| Compound | Space group | Case | Theory | Remark | WF [eV] | lab value |
|---|---|---|---|---|---|---|
| W2Nb2S4TeSe3 | - | two-dimensional structure | DFT (PBE) | - | 5.71 | - |
| orthorhombic PdSi(0 0 1) surface | - | 9.1 Å film | r2SCAN+rVV10+SOC | - | 4.83 | - |
| TaWN2 | P3m1 | (11-20) surface, 7.5 Å film | DFT (PBEsol) | - | 3.92 | - |
| AlB2-type HfB2(11-20) surface | P6/mmm | 6.3 Å film | r2SCAN meta-GGA | - | 4.29 | HfB2 (P6/mmm): work function = 3.6 eV (298 K) |
| SrPd2As2 | I4/mmm | (100) surface, 8.7 Å film | DFT (PBEsol) | - | 3.96 | - |
| L10 PdAu | P4/mmm | (110) surface, 6.0 Å film | DFT-LDA | - | 5.76 | - |
| TiSi2-type TiGe2(1 0 0) surface | - | 11.2 Å film | DFT-LDA | - | 4.30 | - |
| In2YN3(10-10) surface | P-3m1 | 8.9 Å film | DFT (PBE) | - | 4.81 | - |
| WNbCN(11-20) surface | P3m1 | 7.4 Å film | BLYP | - | 3.66 | - |
| orthorhombic FeSe2(0 1 0) surface | - | 8.7 Å film | DFT (PBEsol) | doubtful | 5.03 | - |
| rock salt TiC(1 1 0) surface | - | 4.6 Å film | DFT-LDA | - | 4.37 | work function = 3.7 eV ((110) face) |
| BiIn(0 0 1) surface | P4/nmm | 9.8 Å film | revPBE | - | 4.31 | - |